When the triclinic Ga2Ni3Ba(001) surface (P-1, No. 2) (13.9 Å thick film) is calculated with HSEsol, the vacuum work function is 3.09 eV. We ran r2SCAN on the tetragonal Au2Nb(001) surface (I4/mmm, No. 139) (18.1 Å thick film) and found that its vacuum work function is 4.37 eV.